## KNiGaF6 (P312), spins up-up-down
HSE results
remark: doubtful: the k-mesh, or the interpolation on it, may be too coarse
relative energy E_rel (ferromagnetic start = 0): -0.340 meV per Ni atom